Mo4AlSi3Ge4 (space group Imm2, #44)
functional: r2SCAN meta-GGA
mean density of states in a window of roughly ±0.4 eV centred on EF: 0.288 states/eV per atom
energy of mixing ΔE_mix (reference states: MoAlGe and MoSiGe, both in space group I4mm): -17.87 meV per atom

Sn2Si4C3Ge3 (space group P1, #1)
functional: MS0
mean density of states in a window of roughly ±0.4 eV centred on EF: 0.174 states/eV per atom

MgTi4Rh5(110) surface (space group P4/mmm, #123), 8.8 Å thick film
functional: r2SCAN meta-GGA
vacuum work function: 4.33 eV

NbS3-I (space group P-1, #2), Mo on the Nb site (site 1 of 2), 1 out of 8
functional: r2SCAN+D3(BJ)+SOC
remark: doubtful: it includes the strain energy of another functional's geometry
energy of substitution: 2.04 eV